First-principles data

formula	theory	result
vapor-phase conversion of MoI4 and Zn(C2H5)2 into Mo(C2H5)I3 and Zn(C2H5)I by exchange of ligands	ωB97X-D3(BJ)	Mo-I distance (reacting bond in the first reactant) 2.53 Å; Mo-I Mayer bond order (reacting bond in the first reactant) 1.28; Hirshfeld charge on the Mo in the first reactant 0.34 e; Zn-C distance (reacting bond in the second reactant) 1.96 Å; Zn-C Mayer bond order (reacting bond in the second reactant) 0.97; Hirshfeld charge on the Zn in the second reactant 0.48 e
vapor-phase conversion of MoO2I2 and BCl3 into MoO2ClI and BCl2I by exchange of ligands	ωB97X-D3(BJ)	Mo-I distance (reacting bond in the first reactant) 2.57 Å; Mo-I Mayer bond order (reacting bond in the first reactant) 1.12; Hirshfeld charge on the Mo in the first reactant 0.75 e; B-Cl distance (reacting bond in the second reactant) 1.74 Å; B-Cl Mayer bond order (reacting bond in the second reactant) 1.33; Hirshfeld charge on the B in the second reactant 0.16 e
gas-phase formation of MoO2(SiCl3)I and SiCl3I from MoO2I2 and Si2Cl6 by silylation	ωB97X-D3(BJ)	Mo-I distance (reacting bond in the first reactant) 2.57 Å; Mo-I Mayer bond order (reacting bond in the first reactant) 1.12; Hirshfeld charge on the Mo in the first reactant 0.75 e; Si-Si distance (reacting bond in the second reactant) 2.31 Å; Si-Si Mayer bond order (reacting bond in the second reactant) 0.90; Hirshfeld charge on the Si at the reaction site in the second reactant 0.24 e